DFT results

| crystal | system | theory | remark | anharmonic wavenumber estimated from a Morse potential [1/cm] |
|---|---|---|---|---|
| α-cristobalite SiO2(101) slab bearing 4.9 single silanols (≡Si-OH) per square nanometer of surface | band of the O-H stretch of hydrogen-bonded OH bonded to Si (the higher in wavenumber of 2 such; one mode per cell) at the reacting site after the step Ge-O-H* + HfCl4 → Ge-O-HfCl3* + HCl (earlier: GeCl4 binds at O-H and loses Cl as HCl, then H2O replaces the grafted group's Cl with OH, releasing HCl (three times)), 1.6 nm² cell | r2SCAN+rVV10 | such values missed their lab check in r2SCAN+rVV10; the product may have lower forms; rough for a hydrogen-bonded group | 3342 |
| a-InGaZnO4 (6.9 OH/nm²) | band of the O-H stretch of hydrogen-bonded OH bonded to Si (one mode per cell) at the reacting site after the step O-Si(SiCl3)Cl2* + H2O → O-Si(SiCl3)Cl(OH)* + HCl (earlier: Si2Cl6 binds at O-H and loses Cl as HCl; SiCl3 = trichlorosilyl), 1.2 nm² cell | r2SCAN+rVV10 | such values missed their lab check in r2SCAN+rVV10; one small patch, and a learned potential made the glass; the product may have lower forms; rough for a hydrogen-bonded group | 2793 |
| β-Si3N4(0001) covered with NH2 (6.0 nm⁻²) and NH (6.0 nm⁻²) | band of the antisymmetric N-H stretch of weakly hydrogen-bonded NH2 bonded to Si (one mode per cell) at the reacting site after the step N-H* + Ru(EtCp)(dmpd) → N-Ru(EtCp)* + Hdmpd (dmpd = 2,4-dimethylpentadienyl), 1.5 nm² cell | r2SCAN+rVV10 | such values missed their lab check in r2SCAN+rVV10; the product may have lower forms; rough for a hydrogen-bonded group | 3428 |
| Mo(110)-(2×1)-O with O in threefold hollows at half-monolayer coverage | band of the antisymmetric N-H stretch of weakly hydrogen-bonded NH2 bonded to two Mo (one mode per cell) at the reacting site after the step NH3 → NH2* + H* (NH3 dissociates at a bond to H), 1.1 nm² cell | r2SCAN+rVV10 | such values missed their lab check in r2SCAN+rVV10; the product may have lower forms; rough for a hydrogen-bonded group | 3307 |
| hydroxylated α-Al2O3(0001) (15.3 bridging OH/nm²) | band of the O-H stretch of hydrogen-bonded OH bonded to two Al and Ti (the lower in wavenumber of 2 such; one mode per cell) at the reacting site after the step O-SiMe3* + TiCl4 → O-TiCl3* + SiMe3Cl (earlier: SiMe3(NMe2) binds at O-H and loses NMe2 as HNMe2), 1.4 nm² cell | r2SCAN+rVV10 | such values missed their lab check in r2SCAN+rVV10; the product may have lower forms; rough for a hydrogen-bonded group | 3204 |
| hydroxylated (-111)-oriented monoclinic HfO2 surface with 2.3 × 10¹⁴ terminal and 2.3 × 10¹⁴ bridging OH per cm² | band of the O-H stretch of weakly hydrogen-bonded OH bonded to Hf (one mode per cell) at the reacting site after the step O-H* + RuCp2 → O-Ru(C5H5)* + CpH, 1.3 nm² cell | r2SCAN+rVV10 | such values missed their lab check in r2SCAN+rVV10; the product may have lower forms; rough for a hydrogen-bonded group | 3582 |
| zincblende ZnS(110) surface with one H2S adsorbed per surface Zn atom and 1/3 of the molecules dissociated to SH + H | band of the S-H stretch of weakly hydrogen-bonded SH2 bonded to Zn (one mode per cell) at the reacting site after the step S-H* + HfCl4 → S-HfCl3* + HCl, 1.2 nm² cell | r2SCAN+rVV10 | the product may have lower forms; rough for a hydrogen-bonded group | 2286 |
| AlN(10-10) surface with each top-layer Al capped by one NH2 and each top-layer N by one H | band of the antisymmetric N-H stretch of hydrogen-bonded NH2 bonded to Al (2 modes per cell) at the reacting site after the step N-H* + N-Hf(NH2)3* → (N)2Hf(NH2)2* + NH3 (earlier: HfCl4 binds at N-H and loses Cl as HCl, then NH3 replaces the grafted group's Cl with NH2, releasing HCl (three times)), 0.9 nm² cell | r2SCAN+rVV10 | the product may have lower forms; rough for a hydrogen-bonded group | 3397 |